DFT results

Compound & Space group & Theory & Result \\
\hline
C19H13N & C2/c & r²SCAN+rVV10 shifted to the HSE06 gap & n at 589 nm along the indicatrix axis 20° from the crystallographic c axis 1.69; refractive index along the b axis at 589 nm 2.26; n(589 nm) at 33° from the a axis 2.42 \\
V$_{3}$O$_{5}$F & Amm2 & r²SCAN+U shifted to the HSE06 gap & a-axis refractive index at 589 nm 2.99; refractive index along the b axis at 589 nm 4.28; n$_{c}$(589 nm) 3.15 \\
BaCaCoF$_{6}$ & P$\bar{3}$1c & r²SCAN+U shifted to the HSE06 gap & ordinary refractive index at 589 nm 1.46; n$_{c}$(589 nm) 1.45 \\
Ba2Ca2Bi2Se & I4/mmm & r²SCAN+rVV10 shifted to the HSE06 gap & ordinary refractive index at 589 nm 3.83; n$_{c}$(589 nm) 3.93 \\
TlCa$_{2}$PuCl$_{8}$ & P2/m & r²SCAN+rVV10 shifted to the HSE06 gap & n at 589 nm along the indicatrix axis 9° from the crystallographic c axis 1.71; RI at 589 nm (almost normal to the bc plane) 1.73; refractive index along the b axis at 589 nm 1.74 \\
Ba$_{2}$LaUS$_{6}$ & P2$_{1}$/c & r²SCAN+rVV10 shifted to the HSE06 gap & RI at 589 nm (almost normal to the bc plane) 2.44; n at 589 nm along the indicatrix axis 4° from the crystallographic c axis 2.45; refractive index along the b axis at 589 nm 2.46 \\
BaCaBiBr & R$\bar{3}$m & r²SCAN shifted to the HSE06 gap + SOC & ordinary refractive index at 589 nm 3.04; n$_{c}$(589 nm) 2.82 \\
Pm(CN2)Cl & P21/m & r²SCAN shifted to the HSE06 gap & RI at 589 nm (close to the ab-plane normal) 1.97; refractive index along the b axis at 589 nm 1.98; n(589 nm) at 10° from the a axis 2.46 \\
Tl$_{3}$CoBr$_{5}$ & I4/mcm & r²SCAN+U+rVV10 shifted to the HSE06 gap & ordinary refractive index at 589 nm 2.26; n$_{c}$(589 nm) 2.21 \\
TlInUCl6 & P-31c & r²SCAN+U shifted to the HSE06 gap & ordinary refractive index at 589 nm 1.88; n$_{c}$(589 nm) 1.81 \\
Rb$_{2}$Na$_{2}$IrO$_{4}$ & P2$_{1}$/c & r²SCAN shifted to the HSE06 gap & n at 589 nm along the indicatrix axis 3° from the crystallographic c axis 1.96; refractive index along the b axis at 589 nm 1.99; RI at 589 nm (almost normal to the bc plane) 2.12 \\
Tl$_{3}$Bi$_{2}$NpSe$_{6}$ & C2/m & r²SCAN+rVV10 shifted to the HSE06 gap & index of refraction at 589 nm along a principal axis tilted 5° from b 4.08; n at 589 nm along the indicatrix axis 51° from the crystallographic c axis 4.11; n(589 nm) at 33° from the a axis 4.26 \\
(H$_{3}$O)$_{2}$ZrF$_{6}$ & C2/c & r²SCAN+rVV10 shifted to the HSE06 gap & n at 589 nm along the indicatrix axis 23° from the crystallographic c axis 1.46; refractive index along the b axis at 589 nm 1.50; n(589 nm) at 42° from the a axis 1.52 \\
AgCuV2O6 & C2/c & r²SCAN shifted to the HSE06 gap & n at 589 nm along the indicatrix axis 17° from the crystallographic c axis 2.64; refractive index along the b axis at 589 nm 3.19; n(589 nm) at 39° from the a axis 3.56 \\
GaCrTi$_{3}$Se$_{8}$ & R3m & r²SCAN shifted to the HSE06 gap & ordinary refractive index at 589 nm 3.64; n$_{c}$(589 nm) 3.36 \\
Ba2SrBi2 & Ibam & r²SCAN shifted to the HSE06 gap + SOC & a-axis refractive index at 589 nm 3.67; refractive index along the b axis at 589 nm 3.15; n$_{c}$(589 nm) 3.19 \\